RPBE ΔSCF on r²SCAN+rVV10 geometries predicts that a surface Mo atom (bonded to 10 Mo, and to F of the adsorbate; 0.1 Å above the adsorbate-free surface's top heavy atom; one of 3 alike) beside intact adsorbed HfF4 on clean Mo(110) surface (at a coverage of 0.89/nm²) (remark: its lab check passed, but had no case like this) has a core-level Mo 3d5/2 binding energy (from the Fermi level, calibrated to one measured line) of 227.95 eV and a core-level Mo 3d5/2 binding-energy shift (relative to the substrate's own line) of 0.05 eV.